When MgGa2SiN4 (space group I-42m) is calculated with HSE, the computed band gap is 4.2 eV.